perovskite phase of SrZrO₃, (110)-oriented film under -2% biaxial strain, Pnma phase, pseudocubic axes with a ≤ b, single domain, constant strain, T = 0 K by DFT (LDA) (remark: not checked against measurements) → orientationally averaged static dielectric constant 28.7, zero-frequency dielectric constant for E ⊥ film plane 31.9, static dielectric constant along a 30.0, static dielectric constant along b 30.0, static relative permittivity along the c axis 26.1
AlH(CH₃)₂Cl adsorbate on the Al/Ni-terminated NiAl(110) facet by optB88-vdW//rev-vdW-DF2 (remark: the same calculation in rev-vdW-DF2 missed its lab check; some starts fell apart, so it may be short-lived) → formation energy referenced to solid Al and gas-phase CH₄, HCl and H₂ -0.99 eV
fluorinated (101̄0) facet of wurtzite-phase ZnO carrying 11.9 F per square nanometre, reaction Zn* + 2 F* + N2H4(g) → Zn vacancy + ZnF2(N2H4)(g) at a top Zn atom (originally bonded to 4 F and 1 O), 1.34 nm^2 surface supercell by rev-vdW-DF2//r2SCAN+rVV10 (remark: not checked against measurements; the surface is metastable, as it has a lower form) → overall ΔE per removed atom 1.28 eV
O-adsorbed Pt(111) (θ = 3.7 O/nm², initially adsorbate-free surface), reaction O(g) → O(surface), 0.80 nm^2 surface supercell by rev-vdW-DF2//r2SCAN+rVV10 (remark: r2SCAN+rVV10 missed its lab check; r2SCAN+rVV10's magnetism here may be an artefact) → avg. reaction energy, zero to current coverage -4.36 eV
low-density a-InGaZnO₄ (ρ = 4.75 g/cm³), O atom (bonded to 2 In and 2 Zn at 1.90 to 2.25 Å), sample 8, generated by quenching, no defect introduced by r2SCAN with semicore states (remark: such values missed their lab check; a learned potential made the glass) → ¹⁷O quadrupole coupling C_Q (eQV_zz/h) -1.81 MHz
monoclinic gallium(III) oxide, point defect Cᵢ, μ_tot(q = +2) = 0 μB, μ_tot(q = +1) = 1 μB by HISS (remark: one charge is never the lowest (negative U); the host also self-traps holes; such barriers missed their lab check, and real ones can be far lower) → classical hole-capture energy barrier from the crossing of the configuration-coordinate curves, initial charge +1 1.47 eV
gas-phase reaction Al(C2H5)2Cl → Al(C2H5)Cl + C2H5 by a collision-limit estimate on ωB97M(2)//PBE0-D3(BJ) with Lindemann falloff (remark: not checked against measurements) → decadic logarithm of the maximum rate coefficient in s⁻¹ at 300 °C in 100 Pa of N₂ -9.6
the gas-phase dissociative electron attachment e⁻ + GaCl3(PH3) → GaCl2(PH3) + Cl⁻ by PBE0-D3(BJ)//ωB97X-D3(BJ) (remark: not checked against measurements) → thermodynamic threshold energy at 0 K 0.76 eV